Computed values

L12 Al$_{3}$Sc (Pm-3m)
functional: DFT-PBEsol
mean density of states in a window of roughly ±0.2 eV centred on E$_{F}$: 0.329 states/eV per atom
⟨v$_{F}$⟩: 7.151 10⁵ m/s
polarization-averaged intraband plasma energy: 5.750 eV
(ρλ)_avg over directions: 13.15 10⁻¹⁶ Ω m²